Simulation summary

oxygen vacancy (V_O) close to the interface between amorphous HfO₂ and amorphous InGaZn₄O₇, 6.6 Å into the amorphous InGaZn4O7 from interface 2, total charge +1, reaction: H in the O vacancy → the vacancy + H on a nearby anion by HSE06 (remark: one path at one site in one model; an end point may not be fully relaxed; the products have a lower arrangement; not checked against measurements) => reverse barrier 1.03 eV